N,N'-dimethylacetamidinate complex Al(Me-amd)I2 adsorbed on the Al-terminated (100) surface of NiAl, Me-amd: N,N'-dimethylacetamidinate
functional: r²SCAN+rVV10//rev-vdW-DF2
remark: the same calculation in rev-vdW-DF2 missed its lab check on binding energies; a bond is so stretched that an adsorbate may be little more than its pieces
harmonic ΔG_ads at 200 °C, 10 Pa: -2.13 eV
harmonic ΔG_ads at 300 °C, 10 Pa: -1.78 eV
harmonic ΔG_ads at 400 °C, 10 Pa: -1.43 eV

Ni(dmap)2 adsorbed on Al-terminated Ni2Al3(10-11), dmap: 1-dimethylamino-2-propoxide
functional: r²SCAN+rVV10//rev-vdW-DF2
remark: the same calculation in rev-vdW-DF2 missed its lab check on binding energies
harmonic ΔG_ads at 200 °C, 10 Pa: -4.00 eV
harmonic ΔG_ads at 300 °C, 10 Pa: -3.70 eV
harmonic ΔG_ads at 400 °C, 10 Pa: -3.40 eV

Al(CH3)2Cl* on Al/Cu-terminated θ-CuAl2(101)
functional: optB88-vdW//rev-vdW-DF2
remark: the same calculation in rev-vdW-DF2 missed its lab check on binding energies
harmonic ΔG_ads at 200 °C, 10 Pa: -0.01 eV
harmonic ΔG_ads at 300 °C, 10 Pa: 0.24 eV
harmonic ΔG_ads at 400 °C, 10 Pa: 0.49 eV

SiH3N(CH3)2 adsorbed on the (010) surface of NiSi with mixed Ni/Si termination (lattice parameters b < a < c)
functional: r²SCAN+rVV10//rev-vdW-DF2
remark: the same calculation in rev-vdW-DF2 missed its lab check on binding energies; some starts fell apart, so it may be short-lived
harmonic ΔG_ads at 200 °C, 10 Pa: -0.60 eV
harmonic ΔG_ads at 300 °C, 10 Pa: -0.30 eV
harmonic ΔG_ads at 400 °C, 10 Pa: 0.00 eV

Al(CH3)2Cl adsorbed on Al-terminated D023-ZrAl3(110)
functional: r²SCAN+rVV10//rev-vdW-DF2
remark: the same calculation in rev-vdW-DF2 missed its lab check on binding energies; some starts fell apart, so it may be short-lived
harmonic ΔG_ads at 200 °C, 10 Pa: -0.25 eV
harmonic ΔG_ads at 300 °C, 10 Pa: 0.03 eV
harmonic ΔG_ads at 400 °C, 10 Pa: 0.30 eV

SiBrI3 adsorbate on a Mo/Si-terminated (110) slab of tetragonal MoSi2
functional: RPBE//rev-vdW-DF2
remark: the same calculation in rev-vdW-DF2 missed its lab check on binding energies
harmonic ΔG_ads at 200 °C, 10 Pa: -0.08 eV
harmonic ΔG_ads at 300 °C, 10 Pa: 0.19 eV
harmonic ΔG_ads at 400 °C, 10 Pa: 0.46 eV

SiH3Cl on the Sc/Si-terminated ScSi(010) surface (c < a < b setting)
functional: RPBE//rev-vdW-DF2
remark: the same calculation in rev-vdW-DF2 missed its lab check on binding energies; some starts fell apart, so it may be short-lived
harmonic ΔG_ads at 200 °C, 10 Pa: 0.49 eV
harmonic ΔG_ads at 300 °C, 10 Pa: 0.74 eV
harmonic ΔG_ads at 400 °C, 10 Pa: 0.98 eV

NHNH/Rh(100)
functional: rev-vdW-DF2
remark: this method missed its lab check on binding energies
harmonic ΔG_ads at 200 °C, 10 Pa: -1.77 eV
harmonic ΔG_ads at 300 °C, 10 Pa: -1.49 eV
harmonic ΔG_ads at 400 °C, 10 Pa: -1.22 eV

cyclic surface species [CH2CH2CH2CH2CH2] on the Si termination of Mo5Si3(110)
functional: rev-vdW-DF2
remark: this method missed its lab check on binding energies
harmonic ΔG_ads at 200 °C, 10 Pa: 0.69 eV
harmonic ΔG_ads at 300 °C, 10 Pa: 0.91 eV
harmonic ΔG_ads at 400 °C, 10 Pa: 1.14 eV

Al(CH3)Cl2 on the mixed aluminum/ruthenium-terminated RuAl (110) surface
functional: optB88-vdW//rev-vdW-DF2
remark: the same calculation in rev-vdW-DF2 missed its lab check on binding energies
harmonic ΔG_ads at 200 °C, 10 Pa: -0.79 eV
harmonic ΔG_ads at 300 °C, 10 Pa: -0.53 eV
harmonic ΔG_ads at 400 °C, 10 Pa: -0.26 eV

Al(CH3)ClI adsorbed on Al/Cu-terminated η2-CuAl(001) (axes b < c < a)
functional: optB88-vdW//rev-vdW-DF2
remark: the same calculation in rev-vdW-DF2 missed its lab check on binding energies
harmonic ΔG_ads at 200 °C, 10 Pa: -0.83 eV
harmonic ΔG_ads at 300 °C, 10 Pa: -0.55 eV
harmonic ΔG_ads at 400 °C, 10 Pa: -0.28 eV

CH3NC(CH3)NCH2/Cu(111)
functional: r²SCAN+rVV10//rev-vdW-DF2
remark: the same calculation in rev-vdW-DF2 missed its lab check on binding energies
harmonic ΔG_ads at 200 °C, 10 Pa: -0.61 eV
harmonic ΔG_ads at 300 °C, 10 Pa: -0.32 eV
harmonic ΔG_ads at 400 °C, 10 Pa: -0.03 eV